Benchmark for BaAl3(HPO4)(PO4)(OH)6 (Cm)

Density
- calculated, r2SCAN+rVV10: 3.44 g/cm³
- experiment: 3.41 g/cm³ (gorceixite, calculated from cell, X-ray)